Compound, Case, Theory, Remark, Result
4H-SiC(0001) surface with each topmost Si atom capped by one H atom, "Cl atom (in Cl3Hf; bonded to Hf; Cl-Hf 2.33 Å) of the adsorbed product of the step Si-H* + HfCl4 → Si-HfCl3* + HCl, coverage 1.02 per nm²", HSE06 ΔSCF on r2SCAN+rVV10 geometries, not checked against measurements; the product may have lower forms, Cl 2p3/2 core-level shift (CLS) from the line of Cl bound to Hf in gas-phase HfCl4 -2.08 eV
"dried non-crystalline SiO2 with strained, surface-exposed Si and free OH at an areal density of 1.4 nm⁻²", "Cl atom (in BCl2; bonded to B; one of 2 alike) of reacted BCl3 (split into BCl2 (on O) and Cl (on Si)), coverage 0.69 per nm²", HSE06 ΔSCF on r2SCAN+rVV10 geometries, "not checked against measurements; one small patch, and a learned potential made the glass; the surface is metastable, as it has a lower form; other products may be lower", Cl 2p3/2 core-level shift (CLS) from the line of Cl bound to B in gas-phase BCl3 -0.83 eV